DFT results

formula	symmetry	case	method	remark	result
TaVNi₆	Cmmm, No. 65	+3% strain applied along the [100] axis	LDA (VWN)	-	D(E) averaged from about 0.2 eV below to about 0.2 eV above E_F 0.568 states/eV per atom
HgNi	Pm3̄m, No. 221	(001)-plane biaxial strain: -2.25%, cell clamped out of plane	HSE06	-	D(E) averaged from about 0.2 eV below to about 0.2 eV above E_F 0.379 states/eV per atom; mean Fermi speed 9.063 10⁵ m/s; strain energy E_s 13.25 meV/atom; half-trace of the in-plane stress tensor (compression negative) -6.792 GPa
Mo₂AuC	P6₃/mmc, No. 194	-	r²SCAN	-	D(E) averaged from about 0.2 eV below to about 0.2 eV above E_F 0.593 states/eV per atom
TiP	P-6m2	-	PBEsol	-	D(E) averaged from about 0.2 eV below to about 0.2 eV above E_F 0.738 states/eV per atom; mean Fermi speed 2.648 10⁵ m/s; degree of spin polarisation around E_F -8.04 %; largest local magnetic moment (spin contribution) 0.466 μB
LaRuNAs	P4/nmm, No. 129	-	HSE06	-	D(E) averaged from about 0.2 eV below to about 0.2 eV above E_F 0.230 states/eV per atom; G_VRH 85.66 GPa; VRH Young's modulus 218.5 GPa; stiffness matrix element C11 252.2 GPa; stiffness matrix element C12 97.68 GPa; stiffness matrix element C13 109.4 GPa
Pt₂CuGa	I4/mmm, No. 139	-	HSE12s	-	D(E) averaged from about 0.2 eV below to about 0.2 eV above E_F 0.195 states/eV per atom; mean Fermi speed 12.50 10⁵ m/s
Al2PAs	R-3m	+2.4% biaxial strain in the (0001) plane, other dimensions held	r²SCAN	-	D(E) averaged from about 0.2 eV below to about 0.2 eV above E_F 0.316 states/eV per atom; strain energy E_s 13.78 meV/atom; half-trace of the in-plane stress tensor (compression negative) 5.051 GPa
WPt₂	Cmcm, No. 63	-	PBEsol	-	D(E) averaged from about 0.2 eV below to about 0.2 eV above E_F 0.422 states/eV per atom; direction-averaged Drude plasma frequency 3.809 eV; direction-averaged ρλ 17.21 10⁻¹⁶ Ω m²
Au₂AgZn	C2/m, No. 12	-	HSE06	-	D(E) averaged from about 0.2 eV below to about 0.2 eV above E_F 0.242 states/eV per atom; mean Fermi speed 12.30 10⁵ m/s
NiIn₂	Fm3̄m, No. 225	-	BLYP	-	D(E) averaged from about 0.2 eV below to about 0.2 eV above E_F 0.498 states/eV per atom; mean Fermi speed 8.719 10⁵ m/s
CuSb	Fm3̄m, No. 225	-	LAK	-	D(E) averaged from about 0.2 eV below to about 0.2 eV above E_F 0.478 states/eV per atom; mean Fermi speed 11.86 10⁵ m/s
Cs₂KAuF₆	Fm3̄m, No. 225	keeping the Cs₂KCuF₆ lattice	r²SCAN	doubtful: a missing or small moment may come from starting with too little spin, or none	D(E) averaged from about 0.2 eV below to about 0.2 eV above E_F 1.004 states/eV per atom
Hf₂Ru	P4/mmm, No. 123	-	HSE06	-	D(E) averaged from about 0.2 eV below to about 0.2 eV above E_F 0.573 states/eV per atom
LaCuAs	P63/mmc	-	LDA	-	D(E) averaged from about 0.2 eV below to about 0.2 eV above E_F 0.800 states/eV per atom
SrPtGe₃	I4mm, No. 107	-	WC	-	D(E) averaged from about 0.2 eV below to about 0.2 eV above E_F 0.326 states/eV per atom
Ca₂CrN₂	C2/m, No. 12	-	r2SCAN+rVV10	-	D(E) averaged from about 0.2 eV below to about 0.2 eV above E_F 0.279 states/eV per atom